## Rh6Sn6Sr (Immm), 119Sn Mössbauer spectroscopy
r2SCAN results
⟨δ⟩ relative to CaSnO3 or SnO2: 1.77 mm/s

## CoSn (C2/m), 119Sn Mössbauer spectroscopy
r2SCAN results
⟨δ⟩ relative to CaSnO3 or SnO2: 1.72 mm/s

## Au2GaSn8 (C2/m), 119Sn Mössbauer spectroscopy
r2SCAN results
⟨δ⟩ relative to CaSnO3 or SnO2: 2.62 mm/s

## Ba3In6Sn5 (Pmmn), 119Sn Mössbauer spectroscopy
r2SCAN results
⟨δ⟩ relative to CaSnO3 or SnO2: 2.26 mm/s

## CaMg2Sn2 (P4/nmm), 119Sn Mössbauer spectroscopy
r2SCAN results
⟨δ⟩ relative to CaSnO3 or SnO2: 2.02 mm/s

## GdNi2Sn2 (P4/nmm), 119Sn Mössbauer spectrum
r2SCAN results
⟨δ⟩ relative to CaSnO3 or SnO2: 1.63 mm/s

## Sr2MgAg4Sn3 (P-4m2), 119Sn Mössbauer spectrum
r2SCAN results
⟨δ⟩ relative to CaSnO3 or SnO2: 1.91 mm/s

## NiInSn3 (C2/m), 119Sn Mössbauer spectrum
r2SCAN results
⟨δ⟩ relative to CaSnO3 or SnO2: 2.47 mm/s

## Ba2CaPd4Sn3 (P-4m2), 119Sn Mössbauer spectroscopy
r2SCAN results
⟨δ⟩ relative to CaSnO3 or SnO2: 1.85 mm/s

## AuSn2P (R3m), 119Sn Mössbauer spectrum
r2SCAN results
⟨δ⟩ relative to CaSnO3 or SnO2: 2.55 mm/s

## BrCa5Sn3 (C2/m), 119Sn Mössbauer spectroscopy
r2SCAN results
⟨δ⟩ relative to CaSnO3 or SnO2: 1.90 mm/s

## La2PdSn4 (Amm2), 119Sn Mössbauer spectroscopy
r2SCAN results
⟨δ⟩ relative to CaSnO3 or SnO2: 2.04 mm/s

## Ca3Sn5Zn6 (Pmmn), 119Sn Mössbauer spectroscopy
r2SCAN results
⟨δ⟩ relative to CaSnO3 or SnO2: 2.04 mm/s

## Se3Sn4Te (Pm), 119Sn Mössbauer spectroscopy
r2SCAN+rVV10 results
⟨δ⟩ relative to CaSnO3 or SnO2: 3.27 mm/s

## Sn3Zr (Cmcm), 119Sn Mössbauer spectroscopy
r2SCAN results
⟨δ⟩ relative to CaSnO3 or SnO2: 2.07 mm/s

## LaCo2Sn2 (C2/m), 119Sn Mössbauer spectrum
r2SCAN results
⟨δ⟩ relative to CaSnO3 or SnO2: 1.74 mm/s

## Sr2ZrPt4Sn3 (P-4m2), 119Sn Mössbauer spectrum
r2SCAN results
⟨δ⟩ relative to CaSnO3 or SnO2: 1.58 mm/s

## CdK4MgSn2 (P-6m2), 119Sn Mössbauer spectroscopy
r2SCAN results
⟨δ⟩ relative to CaSnO3 or SnO2: 1.97 mm/s

## LiS5Sn2U (Cmc2_1), 119Sn Mössbauer spectroscopy
r2SCAN+rVV10 results
⟨δ⟩ relative to CaSnO3 or SnO2: 3.56 mm/s

## Sn3Ti12Zn (Pmmm), 119Sn Mössbauer spectroscopy
r2SCAN results
⟨δ⟩ relative to CaSnO3 or SnO2: 1.51 mm/s

## Sn4P3 (R-3m), 119Sn Mössbauer spectrum
r2SCAN results
⟨δ⟩ relative to CaSnO3 or SnO2: 2.74 mm/s

## Co2PdSn4Se12 (C2/m), 119Sn Mössbauer spectrum
r2SCAN+rVV10 results
⟨δ⟩ relative to CaSnO3 or SnO2: 1.60 mm/s

## CaLaSn6 (P4/mmm), 119Sn Mössbauer spectroscopy
r2SCAN results
⟨δ⟩ relative to CaSnO3 or SnO2: 2.53 mm/s

## CuSn6Sr (P4/mmm), 119Sn Mössbauer spectroscopy
r2SCAN results
⟨δ⟩ relative to CaSnO3 or SnO2: 2.65 mm/s